DFT results

Calculations on W2MoGe2Si4 (space group Fmm2) (+3% shear strain between [001] and [100]) with DFT (LDA) yield a density of states within about 0.2 eV of the Fermi level of 0.141 states/eV per atom.